## Ag2 Mn1 O6 Te1 in R3
LAK results
mean electron mass: 0.52 m_e